With transition-state theory on r2SCAN+rVV10, we obtain for the reaction C11H19O2* + H2 → Hthd + H* at a full inhibitor layer of 2,2,6,6-tetramethyl-3,5-heptanedione (enol) (bound by Hthd + OH* → C11H19O2* + H2O; 1.4 per nm²) on amorphous SiO2 surface bearing 4.1 OH groups per nm² (1.45 nm² slab cell, gas phase at 10 Pa) (remark: this method missed its lab check on layers' densities and losses; one patch of a glass that a learned potential made; the loss may only thin the layer; the reference surface relaxed to a lower form; the slab has a lower form) a log10 of net reaction events per site per second at 150 °C, disregarding competing reactions of -20.8, a log10 of net reaction events per site per second at 250 °C, disregarding competing reactions of -16.4, a log10 of net reaction events per site per second at 350 °C, disregarding competing reactions of -13.4 and a log10 of net reaction events per site per second at 450 °C, disregarding competing reactions of -11.2.